Calculations on ordered W<sub>0.5</sub>Mo<sub>0.5</sub>S<sub>2</sub> (space group P-6m2) with r²SCAN+D3(BJ) yield a volume of 17.9 Å^3/atom.